Calculated properties

Crystal	Symmetry	Case	lab value	Functional	Calculated band gap [eV]
F3OPt	C2/m, No. 12	lattice parameters set to NiOF3 values	-	hybrid DFT (HSE06)	0.00
Lu3PtRh2	P4/mmm, No. 123	-	-	DFT (PBEsol)	0.00
TeSeO4	Ima2	-1.5% biaxial strain in the (100) plane	-	DD-r2SCANH	4.68
cotunnite HfO2	Pnma, No. 62	+3% (001) biaxial strain, out-of-plane dimension fixed	unstrained HfO2 (phase not stated): band gap 5.5 eV (approximate)	DFT (r2SCAN)	3.96
Pt2S2Se4V	P-3m1, No. 164	ferromagnetic (10-10) planes stacked antiferromagnetically	-	DFT (LDA)	0.00
Cu2IrNi	C2/m, No. 12	under biaxial strain of +1% in the (100) plane	-	vdW-DF-cx	0.00
Al3K2	I4/mmm, No. 139	lattice parameters set to K2In3 values	-	DFT (r2SCAN)	0.38
MoNi2Si2	I4/mmm, No. 139	-	-	TM	0.00